## Bi2Sb2SeTe5 [C2/m], neutral Sb vacancy, 40-atom cell, from the pure elements
PBEsol+D3(BJ) results
remark: doubtful: it includes the strain energy of another functional's geometry
ΔE$_{f}$: 2.75 eV

## Ag$_{2}$Co$_{6}$CuIrAl$_{6}$ [I4mm]
r2SCAN meta-GGA results
N(E) within ~0.4 eV of E$_{F}$: 0.411 states/eV per atom
near-E$_{F}$ spin polarization: -25.14 %
largest atomic spin magnetic moment: 1.938 μB

## IrPTe (001) surface [P2$_{1}$3], film 6.0 angstroms in thickness
r2SCAN meta-GGA results
E$_{vac}$ − E$_{CBM}$: 4.50 eV

## HfNbO4 [P-421m], N substituting for O (next to 2 Hf and 1 Nb), 1 in 16
PBEsol+DMFT results
maximum long-time d-shell magnetic moment in the paramagnetic phase: 0.715 μB
maximum instantaneous local moment of a d shell: 1.498 μB

## Rh2In2Sn [P4/mbm], (100) surface, 10.6 Å film
optPBE-vdW results
N(E) within ~0.2 eV of E$_{F}$: 0.605 states/eV per atom

## Nb4B7C [P-6m2]
r2SCAN meta-GGA results
formation energy per atom: -0.51 eV atom⁻¹

## Ga$_{7}$P$_{6}$As [R3], N$_{\mathrm{P}}$ defect (site 1 of 2), on 1 of 12 sublattice sites
HSE06 hybrid DFT results
calculated max. energy gap near E$_{F}$: 1.846 eV
calculated energy separation between the highest filled and lowest empty states: 1.846 eV

## Ir$_{5}$CoAl$_{4}$, (110) surface slab, ~8 Å thick, outermost Co replaced by Ni
r2SCAN meta-GGA results
N(E) within ~0.2 eV of E$_{F}$: 0.548 states/eV per atom
near-E$_{F}$ spin polarization: -9.44 %
largest atomic spin magnetic moment: 2.220 μB